Calculated properties

Pd8Ga2Ge (space group C2/m); r²SCAN; plasma frequency: 4.00 eV; rms Fermi velocity: 5.25 ×10⁵ m/s; resistivity times mean free path: 17.1 ×10⁻¹⁶ Ω m²; lowest plasma frequency: 3.70 eV; highest plasma frequency: 4.40 eV; resistivity times mean free path along best axis: 14.4 ×10⁻¹⁶ Ω m²
Mg2NiGa (space group P63/mmc, hexagonal); r²SCAN; plasma frequency: 5.26 eV; rms Fermi velocity: 7.54 ×10⁵ m/s; resistivity times mean free path: 14.5 ×10⁻¹⁶ Ω m²; lowest plasma frequency: 2.48 eV; highest plasma frequency: 6.19 eV; resistivity times mean free path along best axis: 10.9 ×10⁻¹⁶ Ω m²
ScAuZn3 (space group Imm2); r²SCAN; plasma frequency: 5.34 eV; rms Fermi velocity: 7.21 ×10⁵ m/s; resistivity times mean free path: 12.9 ×10⁻¹⁶ Ω m²; lowest plasma frequency: 4.93 eV; highest plasma frequency: 5.78 eV; resistivity times mean free path along best axis: 11.1 ×10⁻¹⁶ Ω m²
Ca2Mg3Cu2Ga (space group Cm, monoclinic); r²SCAN; plasma frequency: 3.99 eV; rms Fermi velocity: 6.17 ×10⁵ m/s; resistivity times mean free path: 20.7 ×10⁻¹⁶ Ω m²; lowest plasma frequency: 3.41 eV; highest plasma frequency: 4.70 eV; resistivity times mean free path along best axis: 14.8 ×10⁻¹⁶ Ω m²
Mg4RuIrGe2 (space group P-6m2); r²SCAN; plasma frequency: 4.98 eV; rms Fermi velocity: 5.51 ×10⁵ m/s; resistivity times mean free path: 13.2 ×10⁻¹⁶ Ω m²; lowest plasma frequency: 2.36 eV; highest plasma frequency: 5.87 eV; resistivity times mean free path along best axis: 10.6 ×10⁻¹⁶ Ω m²
TiNb5Mo6 (space group Immm, orthorhombic); r²SCAN; plasma frequency: 7.03 eV; rms Fermi velocity: 6.44 ×10⁵ m/s; resistivity times mean free path: 7.02 ×10⁻¹⁶ Ω m²; lowest plasma frequency: 6.50 eV; highest plasma frequency: 7.67 eV; resistivity times mean free path along best axis: 6.02 ×10⁻¹⁶ Ω m²
Ba3Nb4O12 (space group Im-3m, cubic); r²SCAN; plasma frequency: 3.57 eV; rms Fermi velocity: 5.84 ×10⁵ m/s; resistivity times mean free path: 22.7 ×10⁻¹⁶ Ω m²
Ru2ZnSi (space group Fm-3m, cubic); r²SCAN; plasma frequency: 6.96 eV; rms Fermi velocity: 5.35 ×10⁵ m/s; resistivity times mean free path: 6.22 ×10⁻¹⁶ Ω m²
VAu6Zn (space group P4/mmm, tetragonal); r²SCAN; plasma frequency: 2.82 eV; rms Fermi velocity: 3.90 ×10⁵ m/s; resistivity times mean free path: 27.0 ×10⁻¹⁶ Ω m²; lowest plasma frequency: 2.79 eV; highest plasma frequency: 2.83 eV; resistivity times mean free path along best axis: 26.2 ×10⁻¹⁶ Ω m²
Y3Rh (space group Cmcm); r²SCAN; plasma frequency: 2.27 eV; rms Fermi velocity: 2.35 ×10⁵ m/s; resistivity times mean free path: 24.3 ×10⁻¹⁶ Ω m²; lowest plasma frequency: 1.82 eV; highest plasma frequency: 2.59 eV; resistivity times mean free path along best axis: 19.7 ×10⁻¹⁶ Ω m²
Sc6TeSe3 (space group P21/m, monoclinic); r²SCAN; plasma frequency: 1.67 eV; rms Fermi velocity: 2.28 ×10⁵ m/s; resistivity times mean free path: 42.8 ×10⁻¹⁶ Ω m²; lowest plasma frequency: 1.57 eV; highest plasma frequency: 1.86 eV; resistivity times mean free path along best axis: 37.1 ×10⁻¹⁶ Ω m²
Mg3Zn2Ga (space group P4/mmm, tetragonal); r²SCAN; plasma frequency: 8.66 eV; rms Fermi velocity: 13.0 ×10⁵ m/s; resistivity times mean free path: 8.90 ×10⁻¹⁶ Ω m²; lowest plasma frequency: 8.59 eV; highest plasma frequency: 8.69 eV; resistivity times mean free path along best axis: 8.86 ×10⁻¹⁶ Ω m²